Formula & Space group & Theory & Volume [Å³/atom] \\
\hline
RuRb$_4$O$_4$ & No. 12 & r²SCAN & 21.2 \\
Mo$_3$Si$_4$ & No. 139 & GGA-PBEsol & 13.6 \\
ZnSiN$_2$ & No. 26 & r²SCAN & 10.2 \\
Mg3ZnSe4 & I-42m & r²SCAN & 25.4 \\